## C20H28CoNa2O26 (P-1, triclinic)
r2SCAN+U+rVV10 results
elastic constant (C45): -4.7 GPa
elastic constant (C46): 0.0 GPa
elastic constant (C56): 0.5 GPa